| Crystal | Space group | System | Theory | Remark | Surface energy [J/m²] |
|---|---|---|---|---|---|
| trigonal AuNiSn2 | #164 | (11-20) slab, 10.4 Å thick | PBE | - | 0.8 |
| monoclinic C2GeSi3 | #5 | (100) slab, 15.2 Å thick | PBE | - | 0.9 |
| half-Heusler magnesium silver antimonide | - | (110) slab, 11.4 Å thick | PBE+D3(BJ) | doubtful: it includes the strain energy of another functional's geometry | 1.0 |
| tetragonal N2NbTi | #141 | (001) slab, 10.7 Å thick | MACE-MPA-0 (machine-learned potential) | - | 1.1 |
| cubic BaO6PbS | #216 | (110) slab, 8.8 Å thick | PBEsol | doubtful: the cell's symmetry or starting geometry may have kept it from a lower structure | 0.6 |
| cubic tellurium (Te) | #221 | (001) slab, 16.0 Å thick | PET-OMat-S (machine-learned potential) | - | 0.1 |
| rhombohedral C4NbZr3 | #166 | (11-20) slab, 8.2 Å thick | LDA | doubtful: it includes the strain energy of another functional's geometry | 3.6 |
| cubic AgAlRuTi | #216 | (110) slab, 6.6 Å thick | PBE | - | 1.5 |
| B11 AgTi | - | (100) slab, 4.3 Å thick | EAM (force field) | - | 1.3 |
| orthorhombic NiPdV | #44 | (110) slab, 8.6 Å thick | PBE | - | 2.0 |
| rhombohedral S2Te3Zn5 | #160 | (11-20) slab, 4.1 Å thick | PBEsol | - | 0.2 |
| orthorhombic B2CoW2 | #71 | (100) slab, 6.3 Å thick | MACE-MPA-0 (machine-learned potential) | - | 3.9 |